{"compound": "p(2×2) asymmetric-dimer phase of bare Ge(100)", "system": "band of the symmetric N-C stretch of CH3 bonded to N (the higher in wavenumber of 2 such; 3 modes per cell) at the reacting site after the step Hf(NMe2)4 → Hf(NMe2)3* + NMe2*, 1.3 nm² supercell", "method": "r2SCAN+rVV10", "remark": "the product may have lower forms", "lowest harmonic frequency in the band [cm-1]": 953, "harmonic wavenumber of the highest mode in the band [cm-1]": 973, "harmonic vibrational wavenumber for light polarised along the surface normal [cm-1]": 970, "harmonic vibrational wavenumber for polarisation in the surface plane [cm-1]": 955}
{"compound": "4H-SiC", "system": "Si-site Al complexed with Si-site P (Al_Si–P_Si), 4H polytype, charge 0, on the Si site with 4 C at 1.88 to 1.89 Å, atom: P with 4 C at 1.77 to 1.83 Å, part of the defect", "method": "HSE06 ΔSCF on r2SCAN geometries", "remark": "such values missed their lab check, which had only other elements", "P 2p core-level binding energy shift relative to substitutional P on the Si site in charge state +1 [eV]": -0.49}
{"compound": "Mo(110) (clean surface)", "system": "F atom (bonded to Ti) of intact adsorbed TiF4, 0.89 nm⁻² coverage", "method": "PBEsol ΔSCF on r2SCAN+rVV10 geometries", "remark": "not checked against measurements", "F 1s BE shift (after adding the work function of the surface without adsorbates, reference: F attached to Ti in TiF4 vapor) [eV]": -3.99}
{"compound": "GeSe2 (amorphous)", "system": "reaction Ge-Se + NH3 → Ge-NH2 + H-Se of one molecule with one Ge-Se bond, for one representative 2.35 Å Ge–Se bond, attacked Ge coordinated by 4 Se, leaving Se by 2 Ge, Ge–Se–Ge angle 107°", "method": "r2SCAN+rVV10", "remark": "a learned potential made the glass", "ΔZPE of the pre-reaction complex (vs. free molecule + bare glass) [eV]": 0.08, "ZPVE contribution to the reaction energy ΔEr (w.r.t. the gas-phase reactant and guest-free glass) [eV]": -0.05}
{"compound": "ordered Hf0.5Zr0.5O2", "space_group": "Pc", "system": "Hf-site Al complexed with Hf-site Al (Al_Hf–Al_Hf), polar orthorhombic phase, Hf and Zr in alternate (001) planes, charge -1, spin 1/2, about C1 symmetry, nucleus: Hf with 7 O at 2.05 to 2.31 Å, 3.61 Å from the atom with the most spin", "method": "HSE06", "remark": "this charge is never the stable one; the isotropic part lacks core polarization", "principal component of A(¹⁷⁷Hf) with the smallest absolute value [MHz]": -5.99, "principal component of A(¹⁷⁷Hf) with the second-largest magnitude [MHz]": -7.44, "¹⁷⁷Hf principal hyperfine coupling constant (largest in magnitude) [MHz]": -7.46}
{"compound": "I* on Ir(111) with 7.8 pre-adsorbed CO* per nm²", "system": "1.03 nm² surface supercell", "method": "rev-vdW-DF2", "remark": "the layer rearranges into a higher form than its reference, and a lower one may exist", "d(I_ads–Ir_surf), shortest [Å]": 2.73}
{"compound": "unpassivated θ-TaN(0001), Ta-terminated", "system": "ordered monolayer of the phosphonic acid C10H6F17O3P (R-PO(OH)2 → RPO3H* + ½ H2, R = 1H,1H,2H,2H-perfluorodecyl), molecular coverage 3.84 nm⁻², 2 per periodic cell", "method": "r2SCAN+rVV10 on rev-vdW-DF2 geometries", "remark": "not checked against measurements; the uncoated surface has a lower, rebuilt form; a head's P has sunk onto the metal, so it's no plain phosphonate; a packing that reacted further is lower, so the layer may not last; a proton has passed between the heads, so the equation gives their average form", "SAM formation energy per molecule vs the unfunctionalized surface and gas-phase precursor (negative if exothermic) [eV]": -4.32}
{"compound": "gas-phase formation of WH2(O)2 and HCl from WH(O)2Cl and H2 by protonolysis", "method": "ωB97X-D3(BJ)", "W-H distance (new bond, first product) [Å]": 1.73, "W–H Mayer bond order in the first product (new bond)": 0.97, "Hirshfeld stockholder charge on the first product's tungsten atom [e]": 0.78, "newly formed H–Cl bond distance in product 2 [Å]": 1.28, "H–Cl Mayer bond order in the second product (new bond)": 0.99}